We ran DFT (r2SCAN) on the (31-1) facet of Ba2Hf3O8 in C2/m and found that its γ_surf is 0.73 J m⁻².

We ran DFT (r2SCAN) on the (01-15) facet of Ba2MgC6O6N6 in R-3 and found that its γ_surf is 0.45 J m⁻².